Simulation summary

Task: estimate the PBE result for F$_{4}$SnSr [#166] (remark: doubtful: it includes the strain energy of another functional's geometry).
Answer: ΔE$_{f}$ -3.06 eV per atom